Calculated properties

Formula	Space group	System	Method	Remark	Result
monoclinic hafnia	-	defect pair of a zirconium-for-hafnium substitution and a tantalum-for-hafnium substitution (ZrHf–TaHf), charge 0, spin 1/2, about C1 symmetry, nucleus: Hf with 7 O at 2.04 to 2.25 Å, 3.44 Å from the atom with the most spin	r2SCAN on HSE06 geometries	-	atomic spin population (Voronoi partitioning) 0.010 electrons
magnesium oxide	-	technetium-for-magnesium substitution (TcMg), charge 0, spin 1/2, about D4h symmetry, nucleus: Tc with 6 O at 2.15 to 2.21 Å, part of the defect and with the most spin	r2SCAN on HSE06 geometries	-	atomic spin population (Voronoi partitioning) 0.821 electrons
zinc-blende Si0.5Ge0.5	-	tungsten interstitial defect (W_i), an ordered alloy, charge +1, spin 1/2, about C3v symmetry, nucleus: Si with 4 Ge at 2.40 to 2.41 Å, 6.04 Å from the atom with the most spin, mean of 3 alike	r2SCAN on HSE06 geometries	sensitive to the k-mesh	atomic spin population (Voronoi partitioning) 0.009 electrons
gallium phosphide	-	hafnium-for-gallium substitution (HfGa), charge 0, spin 1/2, about D2 symmetry, nucleus: P with 4 Ga at 2.35 to 2.36 Å, 5.97 Å from the atom with the most spin, mean of 4 alike	DFT-HSE06	-	atomic spin population (Voronoi partitioning) 0.003 electrons
A-lanthana	-	defect pair of interstitial oxygen and a silicon-for-lanthanum substitution (O_i–Si_La), charge +2, spin 1/2, about Cs symmetry, nucleus: La with 8 O at 2.31 to 3.20 Å, 2.59 Å from the atom with the most spin, mean of 2 alike	r2SCAN on HSE06 geometries	-	atomic spin population (Voronoi partitioning) -0.001 electrons
4H-silicon carbide	P6_3mc, hexagonal	cadmium-for-silicon substitution (CdSi), 4H polytype, charge 0, spin 1, on the hexagonal site of Si, about Cs symmetry, nucleus: Si with 4 C at 1.84 to 1.89 Å, 1.84 Å from the atom with the most spin, mean of 2 alike	PBEsol on HSE06 geometries	-	atomic spin population (Voronoi partitioning) 0.008 electrons
bixbyite indium(III) oxide	Ia-3, cubic	osmium-for-indium substitution (OsIn), charge +3, spin 1, on the In site with 6 O at a mean 2.19 Å, about C2 symmetry, nucleus: Os with 6 O at 1.85 to 2.08 Å, part of the defect and with the most spin	DFT-HSE06	-	atomic spin population (Voronoi partitioning) 1.306 electrons; s-orbital spin population in the atom's PAW sphere 0.074 electrons; Np↑ − Np↓ in the atom's PAW sphere 0.011 electrons; d contribution to the site's PAW-sphere spin magnetisation 1.317 electrons; f-projected spin magnetization within the atom's PAW sphere -0.013 electrons
gallium arsenide	-	defect pair of a vacant arsenic site and a zinc-for-gallium substitution (VAs–ZnGa), charge -1, spin 1/2, about Cs symmetry, nucleus: Ga with 4 As at 2.45 to 2.46 Å, 4.15 Å from the atom with the most spin	PBEsol on HSE06 geometries	this charge is never the stable one	atomic spin population (Voronoi partitioning) 0.025 electrons
ordered Hf0.5Zr0.5O2	Pc, monoclinic	defect pair of a tungsten-for-hafnium substitution and an aluminum-for-hafnium substitution (WHf–AlHf), polar orthorhombic phase, Hf and Zr in alternate (001) planes, charge 0, spin 1/2, about C1 symmetry, nucleus: Zr with 7 O at 2.06 to 2.27 Å, 3.39 Å from the atom with the most spin	PBEsol on HSE06 geometries	-	atomic spin population (Voronoi partitioning) 0.013 electrons
β-gallium(III) oxide	-	defect pair of a titanium-for-gallium substitution and a silicon-for-gallium substitution (TiGa–SiGa), charge +1, spin 1/2, on the Ga site with 4 O at a mean 1.84 Å and the Ga site with 6 O at a mean 2.00 Å, about Cs symmetry, nucleus: Si with 4 O at 1.64 to 1.65 Å, part of the defect, 3.31 Å from the atom with the most spin	r2SCAN on HSE06 geometries	-	atomic spin population (Voronoi partitioning) 0.000 electrons
rutile tin dioxide	P4_2/mnm, tetragonal	cadmium-for-tin substitution (CdSn), charge -1, spin 1/2, about C2h symmetry, nucleus: Cd with 6 O at 2.15 to 2.23 Å, part of the defect, 2.15 Å from the atom with the most spin	PBEsol on HSE06 geometries	-	atomic spin population (Voronoi partitioning) 0.141 electrons
aluminum nitride	-	defect pair of a silicon-for-aluminum substitution and a sulfur-for-nitrogen substitution (SiAl–SN), charge +1, spin 1/2, about Cs symmetry, nucleus: Al with 4 N at 1.89 to 1.93 Å, 3.28 Å from the atom with the most spin	DFT-HSE06	-	atomic spin population (Voronoi partitioning) 0.017 electrons; s-orbital spin population in the atom's PAW sphere 0.006 electrons; Np↑ − Np↓ in the atom's PAW sphere 0.006 electrons; d contribution to the site's PAW-sphere spin magnetisation 0.001 electrons
sinoite (disilicon dinitride oxide)	-	nickel-for-silicon substitution (NiSi), charge -2, spin 1, about C1 symmetry, nucleus: Si with 1 O at 1.65 Å and 3 N at 1.65 to 1.76 Å, 2.99 Å from the atom with the most spin	r2SCAN on HSE06 geometries	-	atomic spin population (Voronoi partitioning) 0.006 electrons
alpha-aluminum oxide	R-3c, rhombohedral	defect pair of a vacant oxygen site and a gallium-for-aluminum substitution (VO–GaAl), charge -1, spin 1/2, about C1 symmetry, nucleus: Al with 5 O at 1.79 to 2.09 Å, 2.51 Å from the atom with the most spin	r2SCAN on HSE06 geometries	-	atomic spin population (Voronoi partitioning) 0.134 electrons
monoclinic zirconium dioxide	-	platinum-for-zirconium substitution (PtZr), charge +2, spin 1, about C1 symmetry, nucleus: Zr with 7 O at 2.06 to 2.26 Å, 4.33 Å from the atom with the most spin	PBEsol on HSE06 geometries	a lower, rearranged state exists	atomic spin population (Voronoi partitioning) 0.001 electrons
cubic yttria	Ia-3, cubic	defect pair of a zirconium-for-yttrium substitution and a hafnium-for-yttrium substitution (ZrY–HfY), charge +1, spin 1/2, on the Y site with 6 O at a mean 2.28 Å and the Y site with 6 O at a mean 2.28 Å, about C1 symmetry, nucleus: Hf with 6 O at 2.09 to 2.13 Å, part of the defect, 4.04 Å from the atom with the most spin	r2SCAN on HSE06 geometries	-	atomic spin population (Voronoi partitioning) 0.009 electrons
germanium	-	substitutional tungsten (WGe), at the measured lattice, charge -1, spin 1/2, about D2d symmetry, nucleus: Ge with 1 W at 2.45 Å and 3 Ge at 2.45 to 2.46 Å, 2.45 Å from the atom with the most spin, mean of 4 alike	PBEsol on HSE06 geometries	-	atomic spin population (Voronoi partitioning) 0.017 electrons
HfSiO4	I41/amd	Ti on Hf's site next to a vacancy of O, charge +1, spin 1/2, about Cs symmetry, nucleus: Si with 4 O at 1.63 to 1.65 Å, 3.56 Å from the atom with the most spin	DD-PBE0 on HSE06 geometries	-	atomic spin population (Voronoi partitioning) 0.002 electrons
gallium nitride	-	defect pair of a phosphorus-for-nitrogen substitution and a calcium-for-gallium substitution (PN–CaGa), charge 0, spin 1/2, about C3v symmetry, nucleus: P with 3 Ga at 2.23 Å and 1 Ca at 2.61 Å, part of the defect and with the most spin	DD-PBE0 on HSE06 geometries	-	atomic spin population (Voronoi partitioning) 0.614 electrons
silicon	-	defect pair of substitutional platinum and substitutional bismuth (PtSi–BiSi), charge 0, spin 1/2, about Cs symmetry, nucleus: Bi with 3 Si at 2.62 to 2.63 Å and 1 Pt at 2.65 Å, part of the defect, 2.65 Å from the atom with the most spin	DFT-HSE06	the ground state is unsure	atomic spin population (Voronoi partitioning) 0.144 electrons; s-orbital spin population in the atom's PAW sphere 0.033 electrons; Np↑ − Np↓ in the atom's PAW sphere 0.070 electrons
diamond (carbon)	-	substitutional palladium (PdC), charge -2, spin 1, about C3v symmetry, nucleus: Pd with 12 C at 1.88 to 2.56 Å, part of the defect and with the most spin	DFT-HSE06	-	atomic spin population (Voronoi partitioning) 0.645 electrons; s-orbital spin population in the atom's PAW sphere -0.003 electrons; Np↑ − Np↓ in the atom's PAW sphere 0.117 electrons; d contribution to the site's PAW-sphere spin magnetisation 0.454 electrons; f-projected spin magnetization within the atom's PAW sphere 0.002 electrons
alpha-quartz germania	-	defect pair of an yttrium-for-germanium substitution and a silicon-for-germanium substitution (YGe–SiGe), charge 0, spin 1/2, about C1 symmetry, nucleus: Si with 4 O at 1.58 to 1.64 Å, part of the defect, 3.66 Å from the atom with the most spin	DFT-HSE06	a lower, rearranged state exists	atomic spin population (Voronoi partitioning) 0.000 electrons
tetragonal STO	I4/mcm, tetragonal	gold-for-titanium substitution (AuTi), charge -2, spin 1/2, about C1 symmetry, nucleus: Ti with 6 O at 1.84 to 2.07 Å, 3.87 Å from the atom with the most spin	DD-PBE0 on HSE06 geometries	this charge is never the stable one; some of the distortion may be the host's own	atomic spin population (Voronoi partitioning) 0.029 electrons
indium phosphide	-	gallium-for-phosphorus substitution (GaP), charge 0, spin 1, about C3v symmetry, nucleus: Ga with 4 In at 2.54 to 2.69 Å, part of the defect and with the most spin	r2SCAN on HSE06 geometries	the ground state is unsure	atomic spin population (Voronoi partitioning) 0.600 electrons